Q: What does rVV10 give for ordered W0.25Mo0.75S3 [Pm, No. 6]?
A: The average distance from the S site to its first coordination shell is 2.290 angstrom.

Q: What does DFT-LDA give for S10Ta3V [Pm, No. 6]?
A: The average distance from the S site to its first coordination shell is 2.341 angstrom.

Q: What does GGA-PBEsol give for ordered Zr0.5Ti0.5S2 [P2_1/m, No. 11]?
A: The average distance from the S site to its first coordination shell is 2.536 angstrom.

Q: What does GGA-PBE give for Hf2ZrSiS8 [Cm]?
A: The average distance from the S site to its first coordination shell is 2.457 angstrom.

Task: estimate the GGA-PBEsol result for ordered Sn0.5Ge0.5Sb2S4 [Cm, No. 8].
Answer: average distance from the S site to its first coordination shell 2.710 angstrom

Q: What does r²SCAN give for S4WZr [Pc, No. 7]?
A: The average distance from the S site to its first coordination shell is 2.693 angstrom.

Q: What does GGA-PBEsol give for BiS3Sb [C2, No. 5]?
A: The average distance from the S site to its first coordination shell is 2.703 angstrom.

Q: What does rev-vdW-DF2 give for ordered Sn0.75Ge0.25S [Cm, No. 8]?
A: The average distance from the S site to its first coordination shell is 2.708 angstrom.